| formula | symmetry | method | result |
|---|---|---|---|
| CoHf₆Sb₂ | P-62m | r2SCAN | Hf 5d contribution to N(EF) in states per eV per Hf atom 0.62; Co 3d contribution to N(EF) in states per eV per Co atom 0.65; Sb 5s contribution to N(EF) in states per eV per Sb atom 0.004; Sb 5p contribution to N(EF) in states per eV per Sb atom 0.043 |
| C₁₆H₁₀CuN₁₂ | P-1 | r²SCAN+rVV10 | average Bader volume of Cu 10.4 Å^3; average Bader volume of C 9.1 Å^3; average Bader volume of N 16.2 Å^3; average Bader volume of H 5.3 Å^3 |